When an O atom (neighbours Ga at 1.80 Å (which has 3 O), Zn at 1.97 Å (4 O), In at 2.05 Å (5 O); 2.92 Å from the defect) at an O vacancy (charge +1; the missing O was bonded to 1 In, 1 Ga and 2 Zn; nearest metals Ga at 1.7 Å, Zn at 2.1 Å, Zn at 2.2 Å, In at 2.4 Å and Zn at 3.5 Å) in In-Ga-Zn oxide (amorphous, 4:2:3 metal atomic ratio) is calculated with DFT-r2SCAN (remark: not checked against measurements; a learned potential made the glass; this form is never the stable one in HSE06), the ¹⁷O a_iso is -44.3 MHz, the smallest-magnitude ¹⁷O A-tensor principal component is -34.6 MHz, the ¹⁷O hyperfine principal value (intermediate in magnitude) is -34.9 MHz and the ¹⁷O hyperfine principal value (largest in magnitude) is -63.4 MHz.
When an O atom (neighbours Ga at 1.81 Å (which has 4 O), Ga at 1.82 Å (3 O), Zn at 1.99 Å (5 O); 2.82 Å from the defect) at an O vacancy (charge +1; the missing O was bonded to 2 Ga and 1 Zn; nearest metals Ga at 1.8 Å, Ga at 1.9 Å, Zn at 2.7 Å, Ga at 3.5 Å and Zn at 3.6 Å) in In-Ga-Zn oxide (amorphous, 1:3:2 metal atomic ratio) is calculated with LAK on r²SCAN geometries (remark: not checked against measurements; a learned potential made the glass; this form is never the stable one in HSE06), the ¹⁷O a_iso is -34.0 MHz, the smallest-magnitude ¹⁷O A-tensor principal component is -21.2 MHz, the ¹⁷O hyperfine principal value (intermediate in magnitude) is -21.4 MHz and the ¹⁷O hyperfine principal value (largest in magnitude) is -59.5 MHz.
When an O atom (neighbours Ga at 1.89 Å (which has 4 O), Zn at 2.07 Å (5 O), In at 2.18 Å (5 O), In at 2.34 Å (6 O); H at 2.25 Å; 2.25 Å from the defect) at interstitial H (charge 0; as H on metal; nearest metals Zn at 1.8 Å, In at 2.4 Å, Zn at 2.5 Å, In at 2.9 Å and Ga at 3.2 Å) in underdense amorphous InGaZnO4 of density 5.53 g/cm³ is calculated with HSE06 on r²SCAN geometries (remark: a learned potential made the glass; this form is never the stable one in HSE06), the ¹⁷O a_iso is -48.0 MHz, the smallest-magnitude ¹⁷O A-tensor principal component is -35.6 MHz, the ¹⁷O hyperfine principal value (intermediate in magnitude) is -35.8 MHz and the ¹⁷O hyperfine principal value (largest in magnitude) is -72.5 MHz.
We ran HSE06 on r²SCAN geometries on an O atom (neighbours Ga at 1.82 Å (which has 4 O), Zn at 2.00 Å (5 O), In at 2.19 Å (5 O); 2.64 Å from the defect) at an O vacancy (charge +1; the missing O was bonded to 1 Ga and 2 Zn; nearest metals Zn at 1.7 Å, Ga at 1.7 Å, Zn at 2.3 Å, Zn at 2.6 Å and Ga at 3.3 Å) in In-Ga-Zn oxide (amorphous, 1:3:6 metal atomic ratio) (remark: not checked against measurements; a learned potential made the glass; this form is never the stable one in HSE06) and found that its ¹⁷O a_iso is -28.6 MHz, its smallest-magnitude ¹⁷O A-tensor principal component is -19.9 MHz, its ¹⁷O hyperfine principal value (intermediate in magnitude) is -20.0 MHz and its ¹⁷O hyperfine principal value (largest in magnitude) is -46.0 MHz.
When an O atom (neighbours Zn at 1.98 Å (which has 4 O), In at 2.08 Å (4 O), Ga at 2.20 Å (4 O), In at 2.39 Å (6 O); 1.7 Å from the defect) at an O vacancy holding one H (charge 0; as H on metal; the missing O was bonded to 2 In and 2 Ga; nearest metals In at 1.7 Å, Zn at 1.8 Å, Ga at 2.2 Å, Ga at 3.2 Å and Ga at 3.6 Å) in In-Ga-Zn oxide (amorphous, 2:3:1 metal atomic ratio) is calculated with DFT-r2SCAN (remark: not checked against measurements; a learned potential made the glass; it may ionize in a larger cell; this form is never the stable one in HSE06), the ¹⁷O a_iso is -50.7 MHz, the smallest-magnitude ¹⁷O A-tensor principal component is -32.9 MHz, the ¹⁷O hyperfine principal value (intermediate in magnitude) is -33.1 MHz and the ¹⁷O hyperfine principal value (largest in magnitude) is -86.2 MHz.
We ran HSE06 on r²SCAN geometries on an O atom (neighbours Zn at 1.90 Å (which has 3 O), Zn at 1.95 Å (4 O), In at 2.08 Å (5 O); 2.34 Å from the defect) at interstitial H (charge 0; as H on metal; nearest metals Zn at 1.7 Å, Zn at 1.9 Å, In at 2.1 Å, In at 2.7 Å and Zn at 3.1 Å) in amorphous InZnO_x (In/Zn = 1/3) (remark: a learned potential made the glass; the structure isn't a minimum in HSE06; this form is never the stable one in HSE06) and found that its ¹⁷O a_iso is -26.0 MHz, its smallest-magnitude ¹⁷O A-tensor principal component is -6.9 MHz, its ¹⁷O hyperfine principal value (intermediate in magnitude) is -7.4 MHz and its ¹⁷O hyperfine principal value (largest in magnitude) is -63.6 MHz.
When an O atom (neighbours Zn at 1.93 Å (which has 3 O), In at 2.18 Å (5 O), In at 2.22 Å (5 O), In at 2.24 Å (5 O); 2.61 Å from the defect) at an O vacancy (charge +1; the missing O was bonded to 2 In and 2 Zn; nearest metals Zn at 2.0 Å, Zn at 2.0 Å, In at 2.5 Å, In at 2.7 Å and Zn at 2.8 Å) in In-Ga-Zn oxide (amorphous, 5:1:3 metal atomic ratio) is calculated with LAK on r²SCAN geometries (remark: not checked against measurements; a learned potential made the glass; it may ionize in a larger cell; this form is never the stable one in HSE06), the ¹⁷O a_iso is -48.1 MHz, the smallest-magnitude ¹⁷O A-tensor principal component is -41.4 MHz, the ¹⁷O hyperfine principal value (intermediate in magnitude) is -41.4 MHz and the ¹⁷O hyperfine principal value (largest in magnitude) is -61.5 MHz.
We ran HSE06 on r²SCAN geometries on an O atom (neighbours Zn at 2.03 Å (which has 5 O), In at 2.15 Å (6 O), Zn at 2.17 Å (5 O), In at 2.20 Å (5 O); 2.46 Å from the defect) at interstitial H (charge 0; as H on metal; nearest metals Zn at 2.2 Å, In at 2.5 Å, In at 2.6 Å, In at 2.9 Å and Zn at 3.0 Å) in amorphous InZnO_x (In/Zn = 1/2) (remark: a learned potential made the glass; the structure isn't a minimum in HSE06; this form is never the stable one in HSE06) and found that its ¹⁷O a_iso is -13.6 MHz, its smallest-magnitude ¹⁷O A-tensor principal component is -0.3 MHz, its ¹⁷O hyperfine principal value (intermediate in magnitude) is -0.4 MHz and its ¹⁷O hyperfine principal value (largest in magnitude) is -40.1 MHz.
We ran LAK on r²SCAN geometries on an O atom (neighbours Zn at 1.99 Å (which has 3 O), In at 2.16 Å (5 O), Zn at 2.16 Å (4 O), In at 2.39 Å (6 O); 2.31 Å from the defect) at an O vacancy holding two H (charge +1; as two H on metals; the missing O was bonded to 2 In and 2 Zn; nearest metals Zn at 2.0 Å, In at 2.0 Å, Zn at 2.2 Å, In at 2.9 Å and Ga at 3.0 Å) in In-Ga-Zn oxide (amorphous, 1:1:4 metal atomic ratio) (remark: a learned potential made the glass; the structure isn't a minimum in HSE06; this form is never the stable one in HSE06) and found that its ¹⁷O a_iso is -65.0 MHz, its smallest-magnitude ¹⁷O A-tensor principal component is -38.0 MHz, its ¹⁷O hyperfine principal value (intermediate in magnitude) is -38.0 MHz and its ¹⁷O hyperfine principal value (largest in magnitude) is -120 MHz.
We ran HSE06 on r²SCAN geometries on an O atom (neighbours Ga at 1.83 Å (which has 4 O), Ga at 1.86 Å (3 O), In at 2.15 Å (6 O); 2.68 Å from the defect) at an O vacancy (charge +1; the missing O was bonded to 3 Ga; nearest metals Ga at 1.8 Å, Ga at 2.2 Å, Ga at 2.2 Å, Ga at 2.7 Å and Ga at 3.4 Å) in amorphous InGaO_x (In/Ga = 1/5) (remark: not checked against measurements; a learned potential made the glass; this form is never the stable one in HSE06) and found that its ¹⁷O a_iso is -74.8 MHz, its smallest-magnitude ¹⁷O A-tensor principal component is -63.8 MHz, its ¹⁷O hyperfine principal value (intermediate in magnitude) is -64.5 MHz and its ¹⁷O hyperfine principal value (largest in magnitude) is -96.1 MHz.
We ran LAK on r²SCAN geometries on an O atom (neighbours Ga at 1.92 Å (which has 5 O), In at 2.12 Å (6 O), In at 2.12 Å (4 O); 4.43 Å from the defect) at an O vacancy holding one H (charge 0; as H on metal; the missing O was bonded to 1 In and 2 Ga; nearest metals Ga at 1.6 Å, Ga at 1.7 Å, In at 2.9 Å, Ga at 3.1 Å and Ga at 3.2 Å) in amorphous InGaO_x (In/Ga = 1/2) (remark: not checked against measurements; a learned potential made the glass; this form is never the stable one in HSE06) and found that its ¹⁷O a_iso is -49.3 MHz, its smallest-magnitude ¹⁷O A-tensor principal component is -38.7 MHz, its ¹⁷O hyperfine principal value (intermediate in magnitude) is -39.0 MHz and its ¹⁷O hyperfine principal value (largest in magnitude) is -70.4 MHz.
When an O atom (neighbours Ga at 1.89 Å (which has 4 O), Zn at 2.06 Å (4 O), In at 2.13 Å (6 O), Zn at 2.28 Å (5 O); 2.31 Å from the defect) at interstitial H (charge 0; as H on metal; nearest metals Zn at 1.7 Å, Ga at 2.3 Å, Ga at 2.6 Å, Ga at 2.9 Å and Ga at 3.0 Å) in amorphous In-Ga-Zn oxide (In:Ga:Zn = 1:2:1) is calculated with DFT-r2SCAN (remark: a learned potential made the glass; this form is never the stable one in HSE06), the ¹⁷O a_iso is -56.7 MHz, the smallest-magnitude ¹⁷O A-tensor principal component is -38.5 MHz, the ¹⁷O hyperfine principal value (intermediate in magnitude) is -38.8 MHz and the ¹⁷O hyperfine principal value (largest in magnitude) is -92.9 MHz.